bare W(110), surface W atom (bonded to H and 10 W; level with the adsorbate-free surface's top heavy atom; one of 2 alike) beside reacted HCl (split into Cl (on W) and H (on W)), coverage 0.88 per nm² | r²SCAN ΔSCF on r²SCAN+rVV10 geometries (remark: its lab check passed, but had no case like this; other products may be lower) | Fermi-referenced W 4f7/2 XPS binding energy calibrated to a single measured peak: 31.18 eV | EB(W 4f7/2) − EB(substrate W 4f7/2): -0.21 eV | W 4f7/2 initial-state shift vs. the substrate line: -0.08 eV | final-state contribution to the W 4f7/2 core-level shift relative to the substrate peak: -0.13 eV